## hydroxylated α-cristobalite SiO2(101) (single silanols, 4.9 OH/nm²), band of the twist of CH2 bonded to two C (the lower in wavenumber of 2 such; one mode per cell) at the reacting site after the step Ru(chd)(CO)3 → Ru(chd)(CO)2* + CO (chd = 1,3-cyclohexadiene), 1.6 nm² cell
rev-vdW-DF2 results
remark: not checked against measurements; the product may have lower forms
IR intensity per cell from the dynamic dipole normal to the surface: 4.6 km/mol